DFT results

Compound & Space group & System & Theory & Remark & Result & measured \\
\hline
Cd₂Pb₅Se₂Te₅ & Cm & bromine dopant on a tellurium site (site 2 of 5), 1 in 15 & MACE-MPA-0 (machine-learned potential) & - & substitution energy -1.01 eV & - \\
LaCa₄ & R3̄m & (112̄0) surface, 3.8 Å film & DFT (PBEsol) & - & work function 2.87 eV & - \\
Al₅TaTi₄ & P2/m & (110) surface, 5.2 Å film & optB88-vdW & - & work function 3.98 eV & - \\
CrMo₂NbN₂ & P4mm & - & HSE06 hybrid DFT & doubtful & largest spin moment on one atom 2.644 μB & - \\
ZnSn₇O₈ & Amm2 & aluminum dopant on a tin site (site 2 of 5), 1 in 14 & r2SCAN+rVV10 & - & substitution energy -1.55 eV & - \\
AgInTe₂ (silver indium telluride) & I4̄2d & - & r2SCAN meta-GGA & - & lattice constant a 6.515 Å; lattice constant c 12.84 Å & a = 6.42, c = 12.59 Å (chalcopyrite, 298 K) \\
ordered Au₂Sn₀.₅Si₀.₂₅Ge₀.₂₅Sb & C2/m & - & r2SCAN meta-GGA & - & bulk modulus 92 GPa & - \\
ZrMgSb & - & (001) film, about 7 Å thick (on the ordered crystal's own axes), with Y for the outermost Mg & HSE06 hybrid DFT & - & computed band gap 0.00 eV & - \\
CaSb2F12 & C2 & neutral F vacancy (site 1 of 6), 45-atom cell & HSE06+D3(BJ) & - & computed widest gap near the Fermi level 2.915 eV; computed gap between filled and empty levels 2.138 eV; net spin moment of the cell 1 μB; largest spin moment on one atom 0.152 μB & - \\
InZr₄SiC₂ & P6̄m2 & neutral zirconium on the indium site, 32-atom cell & r2SCAN+D3(BJ)-ATM & - & density of states within about 0.4 eV of the Fermi level 0.415 states/eV per atom & - \\
PdScP & P31m & - & OFR2 & - & density of states within about 0.4 eV of the Fermi level 0.226 states/eV per atom & - \\
Bi₂OS₂ & C2/m & sheet, 2 layers & TASK & - & electron affinity 2.77 eV & - \\
RhIrW₂ & P4/mmm & - & r2SCAN meta-GGA & - & volume 14.8 Å³ per atom & - \\
LaCsSTe & R3m & lutetium dopant on a lanthanum site, 1 in 13 & r2SCAN meta-GGA & - & substitution energy 0.79 eV & - \\
pyrochlore calcium pyroniobate & - & potassium dopant on a calcium site, 1 in 8 & DFT (PBEsol) & - & net spin moment of the cell 1 μB; largest spin moment on one atom 0.368 μB & - \\
Al₃CoNb₂ & P6₃/mmc & (101̄0) surface, 13.3 Å film & optB86b-vdW & - & work function 4.12 eV & - \\
Ag₂TeCl₆ & R3̄ & sheet, 2 layers & rev-vdW-DF2 & - & ionization potential 7.00 eV & - \\
In₂PdPtBa & P4/nmm & - & r2SCAN meta-GGA & - & volume 24.6 Å³ per atom & - \\
YGeS & I4/mmm & - & DFT (PBEsol) & - & density of states within about 0.4 eV of the Fermi level 0.375 states/eV per atom & - \\
TbOCl & P4/nmm & (100) surface, 3.9 Å film & N12-SX & - & electron affinity 1.67 eV & - \\
Nb2Mn2FeAl & Cmcm & - & r2SCAN meta-GGA & - & computed band gap 0.00 eV & - \\
AlIr₂W & - & (110) film, about 10 Å thick, with Ag for the outermost Al & DFT (PBEsol) & - & work function 5.10 eV & - \\
MnP-type palladium monosilicide & Pnma & (110) surface, 8.7 Å film & PET-OMat-S (machine-learned potential) & - & surface energy 1.16 J/m² & - \\
Ni6Co2CuIn6 & R-3 & - & SOGGA11 & doubtful: it includes the strain energy of another functional's geometry & formation energy 0.01 eV per atom & - \\
FeBa₂O₂F₂ & I4/mmm & - & HSE06 hybrid DFT & - & largest spin moment on one atom 3.648 μB & - \\
RhV & P4/mmm & (101) surface, 8.7 Å film & MS-B86bl & - & work function 4.64 eV & - \\
CaWO4 & C2/c & Ti substituting for W, 1 in 4 & HSE06 hybrid DFT & - & computed widest gap near the Fermi level 3.310 eV; computed gap between filled and empty levels 1.544 eV; net spin moment of the cell 2 μB; largest spin moment on one atom 0.758 μB & - \\
α-cristobalite beryllium fluoride & - & (001) surface, 5.0 Å film & DFT (PBEsol) & - & electron affinity 2.22 eV & - \\
Ca₃STe₂ & P6₃/mmc & neutral vacant sulfur site, 36-atom cell, from the pure elements & r2SCAN+D3(BJ)+SOC & doubtful: it includes the strain energy of another functional's geometry & formation energy 5.55 eV & - \\
Sr2OTe & P4/nmm & I substituting for Te, 1 in 8 & HSE06 hybrid DFT & - & computed widest gap near the Fermi level 2.732 eV; computed gap between filled and empty levels 0.000 eV & - \\
Ga₂AuPt₂ & P4/mbm & (100) surface, 14.8 Å film & MS-B86bl & - & work function 4.86 eV & - \\
Fe₂Yb & P6₃/mmc & (101̄0) surface, 8.6 Å film & optPBE-vdW & - & work function 3.12 eV & - \\